Within vdW-DF2, a substitutional antimony impurity at the selenium site (SbSe) in GdCuOSe in P4/nmm (1/8 substitution) (remark: doubtful) is found to have a net spin magnetic moment per cell of 55.67 μ_B and a maximum atom-resolved spin moment of 6.730 μ_B.
A substitutional indium impurity at the iron site (InFe) in naquite (FeSi) (1/16 substitution) was studied in DFT-LDA (remark: doubtful: the moment doesn't fit the electron count, so bands are partly filled on this k-mesh), where its net spin magnetic moment per cell equals 1.827 μ_B and its maximum atom-resolved spin moment equals 0.320 μ_B.
A substitutional hafnium impurity at the cadmium site (HfCd) in CdTe (1/16 substitution) was studied in DFT-LDA (remark: doubtful: the moment doesn't fit the electron count, so bands are partly filled on this k-mesh), where its net spin magnetic moment per cell equals 1.75 μ_B and its maximum atom-resolved spin moment equals 0.670 μ_B.
A neutral molybdenum vacancy defect (VMo) in ordered W0.75Mo0.25SSe0.5Te0.5 in P3m1 (simulation box of 48 atoms) was studied in r²SCAN+rVV10 (remark: doubtful: the moment doesn't fit the electron count, so bands are partly filled on this k-mesh), where its net spin magnetic moment per cell equals 3.001 μ_B and its maximum atom-resolved spin moment equals 0.265 μ_B.
Neutral antisite silicon on the gold sublattice (SiAu) in BaAu2SiSe4 in I222 (simulation box of 32 atoms) was studied in WC, where its net spin magnetic moment per cell equals 1 μ_B and its maximum atom-resolved spin moment equals 0.316 μ_B.
Within DFT (r2SCAN), a substitutional cadmium impurity at the iron site (CdFe) in La2FeAlO6 in I4/m (1/4 substitution) (remark: not the ground state) is found to have a net spin magnetic moment per cell of 14 μ_B and a maximum atom-resolved spin moment of 4.006 μ_B.
Within DFT (PBEsol), a neutral O vacancy (site 4 of 5) in ZnFePO5 in P-1 (32-atom cell) (remark: doubtful: the moment doesn't fit the electron count, so bands are partly filled on this k-mesh) is found to have a net spin magnetic moment per cell of 1.089 μ_B and a maximum atom-resolved spin moment of 3.499 μ_B.
A neutral calcium vacancy defect (VCa) in CaTa2O6 in C2/m (simulation box of 36 atoms) was studied in DFT (PBEsol), where its net spin magnetic moment per cell equals 2 μ_B and its maximum atom-resolved spin moment equals 0.182 μ_B.
Within SCAN+rVV10, a substitutional tin impurity at the arsenic site (SnAs) in Ba2ScAsO6 in Fm-3m (1/4 substitution) (remark: doubtful) is found to have a net spin magnetic moment per cell of 0.325 μ_B and a maximum atom-resolved spin moment of 0.028 μ_B.
Within DFT (r2SCAN), a substitutional bismuth impurity at the titanium site (BiTi) in MgTiTa2O8 in C2 (1/4 substitution) is found to have a net spin magnetic moment per cell of 1 μ_B and a maximum atom-resolved spin moment of 0.162 μ_B.
Within TASK, a substitutional antimony impurity at the sulfur site (SbS) (5-fold site) in SrSnS3 in Cmcm (1/18 substitution) is found to have a net spin magnetic moment per cell of 1 μ_B and a maximum atom-resolved spin moment of 0.382 μ_B.
A substitutional chlorine impurity at the oxygen site (ClO) in Sn2CN2O in Pccn (1/8 substitution) was studied in r²SCAN+rVV10, where its net spin magnetic moment per cell equals 1 μ_B and its maximum atom-resolved spin moment equals 0.071 μ_B.
A substitutional germanium impurity at the manganese site (GeMn) (next to 4 Co and 4 Mn) in Mn2CoAl in F-43m (1/16 substitution) was studied in r²SCAN+rVV10, where its net spin magnetic moment per cell equals 61 μ_B and its maximum atom-resolved spin moment equals 3.662 μ_B.
Within PBEsol+D3(BJ), a substitutional rubidium impurity at the barium site (RbBa) in NiAs-type BaO (1/18 substitution) is found to have a net spin magnetic moment per cell of 0.926 μ_B and a maximum atom-resolved spin moment of 0.061 μ_B.
A substitutional sodium impurity at the calcium site (NaCa) in ordered Sr0.8Ca0.2O in I4/m (1/4 substitution) was studied in DFT (r2SCAN) (remark: doubtful: the moment doesn't fit the electron count, so bands are partly filled on this k-mesh), where its net spin magnetic moment per cell equals 0.806 μ_B and its maximum atom-resolved spin moment equals 0.074 μ_B.
A substitutional bismuth impurity at the polonium site (BiPo) in Cd2SPo in I-42d (1/8 substitution) was studied in TPSS (remark: doubtful: the moment doesn't fit the electron count, so bands are partly filled on this k-mesh), where its net spin magnetic moment per cell equals 0.774 μ_B and its maximum atom-resolved spin moment equals 0.273 μ_B.
Within r²SCAN+D3(BJ)-ATM, a substitutional scandium impurity at the barium site (ScBa) in BaTiO3 in P21/m (1/6 substitution) is found to have a net spin magnetic moment per cell of 1 μ_B and a maximum atom-resolved spin moment of 0.393 μ_B.
Within DFT (PBEsol), a substitutional selenium impurity at the bromine site (SeBr) in zinc blende LiBr (1/27 substitution) is found to have a net spin magnetic moment per cell of 1 μ_B and a maximum atom-resolved spin moment of 0.537 μ_B.
Within rMS-RPBEl, a substitutional copper impurity at the zinc site (CuZn) (site 5 of 5) in ordered Mg0.125Zn0.875S0.125Se0.875 in Cm (doped with 7.14% copper) (remark: doubtful: the moment doesn't fit the electron count, so bands are partly filled on this k-mesh) is found to have a net spin magnetic moment per cell of 0.727 μ_B and a maximum atom-resolved spin moment of 0.263 μ_B.
A substitutional phosphorus impurity at the oxygen site (PO) (next to 2 Ca and 2 Sn) in perovskite CaSnO3 (1/24 substitution) was studied in MS1, where its net spin magnetic moment per cell equals 1 μ_B and its maximum atom-resolved spin moment equals 0.351 μ_B.
Within hybrid DFT (HSE06), a neutral iridium vacancy defect (VIr) in WMoIr3Co3 in P-6m2 (simulation box of 24 atoms) (remark: doubtful) is found to have a net spin magnetic moment per cell of 13.84 μ_B.
Within hybrid DFT (HSE06), a substitutional yttrium impurity at the titanium site (YTi) in half-Heusler TiPtGe (1/8 substitution) (remark: doubtful) is found to have a net spin magnetic moment per cell of 0.250 μ_B and a maximum atom-resolved spin moment of 0.029 μ_B.
A substitutional manganese impurity at the antimony site (MnSb) in CuSbSe in P213 (1/8 substitution) was studied in HISS, where its net spin magnetic moment per cell equals 4.837 μ_B and its maximum atom-resolved spin moment equals 4.664 μ_B.
A substitutional scandium impurity at the silver site (ScAg) in chalcopyrite AgAlS2 (1/8 substitution) was studied in optB86b-vdW (remark: doubtful: the moment doesn't fit the electron count, so bands are partly filled on this k-mesh), where its net spin magnetic moment per cell equals 1.766 μ_B and its maximum atom-resolved spin moment equals 0.808 μ_B.